First-principles data

Task: estimate the r²SCAN on r²SCAN+rVV10 geometries result for the reaction Si-O + NH3 → Si-NH2 + H-O of one molecule with one Si-O bond in glassy MgSiO₃ (at one 1.61 Å bond picked as typical, with the attacked Si bonded to 4 O, and the leaving O to 1 Si and 3 Mg at angles of 82°, 99° and 113° to the bond) (remark: the same calculation in r2SCAN+rVV10 missed its lab check on reaction energies; a learned potential made the glass; other bonds change too; the search is unsure in glasses with a metal; the attacked bond doesn't fully break).
Answer: energy change on reaction, starting from the free gas and the gas-free glass (negative when favoured) 1.66 eV

Task: estimate the rev-vdW-DF2 result for the surface reaction Mo(NH₂)Cl₂(ads) + H(ads) → Mo(NH₂)Cl(ads) + HCl(ads) on Mo/N-terminated β-Mo₂N(001) (remark: this method puts whole depositions too far uphill; the program warned about an electronic state).
Answer: energy of reaction with all species adsorbed separately 1.78 eV

Task: estimate the rev-vdW-DF2 result for the reaction Ti(CH3CH(CH2)CH3)I3* → TiI3* + CH3CH(CH2)CH3* on Al-terminated γ-TiAl(110) (remark: this method puts whole depositions too far uphill).
Answer: energy of reaction with all species adsorbed separately 0.04 eV

Q: What does rev-vdW-DF2 give for nitrogen loss from adsorbed CH₂C(CH)N (CH₂C(CH)N* → CH₂CCH* + N*) on the Ni/Si-terminated NiSi(010) slab with bulk axes b < a < c (remark: not checked against measurements)?
A: The energy of reaction with all species adsorbed separately is -0.86 eV.

Q: What does rev-vdW-DF2//r²SCAN+rVV10 give for the reaction Mg(C5H5)2(g) → MgC5H5* + C5H5* (dissociative adsorption; MgC5H5 goes to the N atom and C5H5 to the Ga atom) at two bonded surface atoms (bare Ga and bare N) on clean GaN (10-10) (1.32 nm² cell) (remark: not checked against measurements)?
A: The reaction energy at the most stable site found, from separated reactants to product is -1.17 eV.

Task: estimate the rev-vdW-DF2 result for Mo(CH₂CHCH₂)₄(a) → Mo(CH₂CHCH₂)₃(CH₂CHCH)(a) + H(a) on the Mo(110) facet (remark: this method puts whole depositions too far uphill).
Answer: energy of reaction with all species adsorbed separately -4.42 eV

Task: estimate the r²SCAN+rVV10//rev-vdW-DF2 result for CH₃C(O)NC(a) → CH₂C(O)NC(a) + H(a) on the Ru(10-15) facet (remark: not checked against measurements).
Answer: energy of reaction with all species adsorbed separately -0.39 eV

Q: What does r²SCAN+rVV10 give for the reaction Hf(NMe2)4 → C8H23HfN4* + H* (by C-H scission; Hf(NMe2)4 = tetrakis(dimethylamido)hafnium) at a full inhibitor layer of butanethiol (bound by BuSH → C4H9S* + ½ H2; 6.1 per nm²), less one molecule per cell, on Cu(111) (clean surface) (1.48 nm² cell) (remark: not checked against measurements; a product has no bond to the surface, and might desorb)?
A: The reaction energy with the products still adsorbed, referenced to the separated reactants is 0.57 eV.

Q: What does RPBE//r²SCAN+rVV10 give for the reaction ZrCp(NMe2)3 → C11H22N3Zr* + H* (by C-H scission; ZrCp(NMe2)3 = (cyclopentadienyl)tris(dimethylamido)zirconium) on W(110) (clean surface) (1.13 nm² cell) (remark: not checked against measurements)?
A: The reaction energy with the products still adsorbed, referenced to the separated reactants is -0.51 eV.

Task: estimate the r²SCAN+rVV10 result for the reaction Si-OH + HCl → Si-Cl + H2O of one molecule with one Si-OH bond in a-SiO₂ with OH:Si = 1:6 (Si₃₆O₇₅H₆ cell) (at one 1.62 Å bond picked as typical, with the attacked Si bonded to 4 O, and the leaving O to 1 H and 1 Si at an angle of 115° to the bond) (remark: this method missed its lab check on reaction energies; the glass is a bond-switching model).
Answer: energy of reaction (referenced to the free gas and pristine glass, with the byproduct desorbed to the gas phase, negative when favorable) 0.31 eV

Q: What does optB88-vdW//rev-vdW-DF2 give for the dissociation step *CHNH₂ → *NH₂ + *CH on the (111) facet of Ir (remark: not checked against measurements)?
A: The energy of reaction with all species adsorbed separately is -0.27 eV.

Q: What does r²SCAN+rVV10 give for the etch step SF4(g) → F (on 1 Si) + SF3 (on 2 N), with the surface's N-Si and N-Si parted (SF4 breaking its S-F bond) on bare β-Si3N4(10-10) (1.32 nm² cell) (remark: not checked against measurements)?
A: The product energy relative to the separated reactants is -4.47 eV.